Compound & Symmetry & Theory & Result \\
\hline
LaRhSi & P2$_1$/c & DFT-r2SCAN & La 5d projected DOS at the Fermi level (states/eV per La atom) 0.38; La 4f projected DOS at the Fermi level (states/eV per La atom) 0.047; Rh 4d projected DOS at the Fermi level (states/eV per Rh atom) 0.18; Si 3p projected DOS at the Fermi level (states/eV per Si atom) 0.18 \\
Ba$_3$La$_3$ScTe$_8$ & R-3m & r2SCAN+rVV10 & Ba 5d projected DOS at the Fermi level (states/eV per Ba atom) 0.47; La 5d projected DOS at the Fermi level (states/eV per La atom) 0.89; La 4f projected DOS at the Fermi level (states/eV per La atom) 0.11; Sc 3d projected DOS at the Fermi level (states/eV per Sc atom) 0.71; Te 5s projected DOS at the Fermi level (states/eV per Te atom) 0.002; Te 5p projected DOS at the Fermi level (states/eV per Te atom) 0.044 \\
L12 Ag$_3$In & - & DFT-r2SCAN & Ag 4d projected DOS at the Fermi level (states/eV per Ag atom) 0.047; In 5s projected DOS at the Fermi level (states/eV per In atom) 0.11; In 5p projected DOS at the Fermi level (states/eV per In atom) 0.57 \\
La$_2$SbTe & P4/mmm & r2SCAN+rVV10 & La 5d projected DOS at the Fermi level (states/eV per La atom) 0.59; La 4f projected DOS at the Fermi level (states/eV per La atom) 0.12; Sb 5s projected DOS at the Fermi level (states/eV per Sb atom) 0.002; Sb 5p projected DOS at the Fermi level (states/eV per Sb atom) 0.087; Te 5s projected DOS at the Fermi level (states/eV per Te atom) 0.002; Te 5p projected DOS at the Fermi level (states/eV per Te atom) 0.052 \\
VIr6Al5 & Immm & DFT-r2SCAN & V 3d projected DOS at the Fermi level (states/eV per V atom) 0.33; Ir 5d projected DOS at the Fermi level (states/eV per Ir atom) 0.22; Al 3p projected DOS at the Fermi level (states/eV per Al atom) 0.032 \\
ScMgIr$_2$ & P4/mmm & DFT-r2SCAN & Sc 3d projected DOS at the Fermi level (states/eV per Sc atom) 0.23; Ir 5d projected DOS at the Fermi level (states/eV per Ir atom) 0.27 \\
Sc$_5$Te$_6$ & C2/m & r2SCAN+rVV10 & Sc 3d projected DOS at the Fermi level (states/eV per Sc atom) 1.11; Te 5s projected DOS at the Fermi level (states/eV per Te atom) 0.004; Te 5p projected DOS at the Fermi level (states/eV per Te atom) 0.074 \\
Sc$_3$Hf & Imm2 & DFT-r2SCAN & Sc 3d projected DOS at the Fermi level (states/eV per Sc atom) 0.76; Hf 5d projected DOS at the Fermi level (states/eV per Hf atom) 0.95 \\
Sn$_2$Se$_3$ & R-3c & r2SCAN+rVV10 & Sn 5s projected DOS at the Fermi level (states/eV per Sn atom) 0.34; Sn 5p projected DOS at the Fermi level (states/eV per Sn atom) 0.097; Se 4p projected DOS at the Fermi level (states/eV per Se atom) 0.59 \\
Hf$_3$NiRh$_2$Al$_3$ & P-62m & DFT-r2SCAN & Hf 5d projected DOS at the Fermi level (states/eV per Hf atom) 0.60; Ni 3d projected DOS at the Fermi level (states/eV per Ni atom) 0.42; Rh 4d projected DOS at the Fermi level (states/eV per Rh atom) 0.52; Al 3p projected DOS at the Fermi level (states/eV per Al atom) 0.44 \\
La2PtIn & Cmcm & DFT-r2SCAN & La 5d projected DOS at the Fermi level (states/eV per La atom) 0.93; La 4f projected DOS at the Fermi level (states/eV per La atom) 0.092; Pt 5d projected DOS at the Fermi level (states/eV per Pt atom) 0.099; In 5s projected DOS at the Fermi level (states/eV per In atom) 0.039; In 5p projected DOS at the Fermi level (states/eV per In atom) 0.57 \\
Ba$_2$CaGa$_3$Sn$_4$ & P-4m2 & DFT-r2SCAN & Ba 5d projected DOS at the Fermi level (states/eV per Ba atom) 0.38; Ca 3d projected DOS at the Fermi level (states/eV per Ca atom) 0.36; Ga 4s projected DOS at the Fermi level (states/eV per Ga atom) 0.18; Ga 4p projected DOS at the Fermi level (states/eV per Ga atom) 0.34; Sn 5s projected DOS at the Fermi level (states/eV per Sn atom) 0.093; Sn 5p projected DOS at the Fermi level (states/eV per Sn atom) 0.35 \\
FeNi$_2$Ir & Pmmn & DFT-r2SCAN & Fe 3d projected DOS at the Fermi level (states/eV per Fe atom) 0.16; Ni 3d projected DOS at the Fermi level (states/eV per Ni atom) 0.31; Ir 5d projected DOS at the Fermi level (states/eV per Ir atom) 0.41 \\
Ti$_4$Nb$_4$Ru & Fmmm & DFT-r2SCAN & Ti 3d projected DOS at the Fermi level (states/eV per Ti atom) 1.37; Nb 4d projected DOS at the Fermi level (states/eV per Nb atom) 0.90; Ru 4d projected DOS at the Fermi level (states/eV per Ru atom) 0.27 \\
HfIr$_6$Al$_5$ & Immm & DFT-r2SCAN & Hf 5d projected DOS at the Fermi level (states/eV per Hf atom) 0.21; Ir 5d projected DOS at the Fermi level (states/eV per Ir atom) 0.29; Al 3p projected DOS at the Fermi level (states/eV per Al atom) 0.095 \\
La$_4$NBrCl$_4$ & C2/m & r2SCAN+rVV10 & La 5d projected DOS at the Fermi level (states/eV per La atom) 0.16; La 4f projected DOS at the Fermi level (states/eV per La atom) 0.022; N 2p projected DOS at the Fermi level (states/eV per N atom) 0.004; Br 4p projected DOS at the Fermi level (states/eV per Br atom) 0.007; Cl 3p projected DOS at the Fermi level (states/eV per Cl atom) 0.004 \\
La$_2$RhIrAs$_2$O$_2$ & P-4m2 & DFT-r2SCAN & La 5d projected DOS at the Fermi level (states/eV per La atom) 0.16; La 4f projected DOS at the Fermi level (states/eV per La atom) 0.066; Rh 4d projected DOS at the Fermi level (states/eV per Rh atom) 0.78; Ir 5d projected DOS at the Fermi level (states/eV per Ir atom) 0.76; As 4s projected DOS at the Fermi level (states/eV per As atom) 0.005; As 4p projected DOS at the Fermi level (states/eV per As atom) 0.38 \\
Y2Ir3CuGe4 & P-4m2 & DFT-r2SCAN & Y 4d projected DOS at the Fermi level (states/eV per Y atom) 0.58; Ir 5d projected DOS at the Fermi level (states/eV per Ir atom) 0.43; Cu 3d projected DOS at the Fermi level (states/eV per Cu atom) 0.13; Ge 4s projected DOS at the Fermi level (states/eV per Ge atom) 0.022; Ge 4p projected DOS at the Fermi level (states/eV per Ge atom) 0.30 \\
Hg$_4$CdTe$_5$ & P3m1 & r2SCAN+rVV10 & Hg 5d projected DOS at the Fermi level (states/eV per Hg atom) 0.001; Cd 4d projected DOS at the Fermi level (states/eV per Cd atom) 0.00; Te 5s projected DOS at the Fermi level (states/eV per Te atom) 0.00; Te 5p projected DOS at the Fermi level (states/eV per Te atom) 0.007 \\
Hf2CrNi9 & P4/mmm & DFT-r2SCAN & Hf 5d projected DOS at the Fermi level (states/eV per Hf atom) 0.18; Cr 3d projected DOS at the Fermi level (states/eV per Cr atom) 2.70; Ni 3d projected DOS at the Fermi level (states/eV per Ni atom) 0.43 \\
WCrNi$_{14}$ & P4/mmm & DFT-r2SCAN & W 5d projected DOS at the Fermi level (states/eV per W atom) 0.55; Cr 3d projected DOS at the Fermi level (states/eV per Cr atom) 1.08; Ni 3d projected DOS at the Fermi level (states/eV per Ni atom) 1.13 \\
RhPdSb$_4$ & P2$_1$/c & DFT-r2SCAN & Rh 4d projected DOS at the Fermi level (states/eV per Rh atom) 0.29; Pd 4d projected DOS at the Fermi level (states/eV per Pd atom) 0.075; Sb 5s projected DOS at the Fermi level (states/eV per Sb atom) 0.027; Sb 5p projected DOS at the Fermi level (states/eV per Sb atom) 0.55 \\
TaNb$_2$Ga$_2$ & P4/mbm & DFT-r2SCAN & Ta 5d projected DOS at the Fermi level (states/eV per Ta atom) 0.43; Nb 4d projected DOS at the Fermi level (states/eV per Nb atom) 0.54; Ga 4s projected DOS at the Fermi level (states/eV per Ga atom) 0.004; Ga 4p projected DOS at the Fermi level (states/eV per Ga atom) 0.076 \\
La$_2$Zn$_3$Ga$_5$ & P-4m2 & DFT-r2SCAN & La 5d projected DOS at the Fermi level (states/eV per La atom) 0.44; La 4f projected DOS at the Fermi level (states/eV per La atom) 0.11; Zn 3d projected DOS at the Fermi level (states/eV per Zn atom) 0.010; Ga 4s projected DOS at the Fermi level (states/eV per Ga atom) 0.048; Ga 4p projected DOS at the Fermi level (states/eV per Ga atom) 0.19 \\
η-AuSn$_4$ & Ccce & DFT-r2SCAN & Au 5d projected DOS at the Fermi level (states/eV per Au atom) 0.10; Sn 5s projected DOS at the Fermi level (states/eV per Sn atom) 0.099; Sn 5p projected DOS at the Fermi level (states/eV per Sn atom) 0.38 \\
NbVAl & Pnma & DFT-r2SCAN & Nb 4d projected DOS at the Fermi level (states/eV per Nb atom) 0.85; V 3d projected DOS at the Fermi level (states/eV per V atom) 1.22; Al 3p projected DOS at the Fermi level (states/eV per Al atom) 0.22 \\
MgAg$_5$Zn$_4$ & P4/mmm & DFT-r2SCAN & Ag 4d projected DOS at the Fermi level (states/eV per Ag atom) 0.032; Zn 3d projected DOS at the Fermi level (states/eV per Zn atom) 0.004 \\
Ni$_3$FeTe$_4$ & P-43m & DFT-r2SCAN & Ni 3d projected DOS at the Fermi level (states/eV per Ni atom) 0.74; Fe 3d projected DOS at the Fermi level (states/eV per Fe atom) 0.58; Te 5s projected DOS at the Fermi level (states/eV per Te atom) 0.010; Te 5p projected DOS at the Fermi level (states/eV per Te atom) 0.47 \\
CaLa$_2$Sn$_2$ & P4/mbm & DFT-r2SCAN & Ca 3d projected DOS at the Fermi level (states/eV per Ca atom) 0.20; La 5d projected DOS at the Fermi level (states/eV per La atom) 0.63; La 4f projected DOS at the Fermi level (states/eV per La atom) 0.048; Sn 5s projected DOS at the Fermi level (states/eV per Sn atom) 0.006; Sn 5p projected DOS at the Fermi level (states/eV per Sn atom) 0.13 \\
SmMgIn & P-62m & DFT-r2SCAN & Sm 5d projected DOS at the Fermi level (states/eV per Sm atom) 0.26; In 5s projected DOS at the Fermi level (states/eV per In atom) 0.001; In 5p projected DOS at the Fermi level (states/eV per In atom) 0.084 \\
Ba$_2$Mg$_{16}$In & R3m & DFT-r2SCAN & Ba 5d projected DOS at the Fermi level (states/eV per Ba atom) 1.12; In 5s projected DOS at the Fermi level (states/eV per In atom) 0.036; In 5p projected DOS at the Fermi level (states/eV per In atom) 0.57 \\
MoPd5Au2 & I4/mmm & DFT-r2SCAN & Mo 4d projected DOS at the Fermi level (states/eV per Mo atom) 1.90; Pd 4d projected DOS at the Fermi level (states/eV per Pd atom) 0.36; Au 5d projected DOS at the Fermi level (states/eV per Au atom) 0.15 \\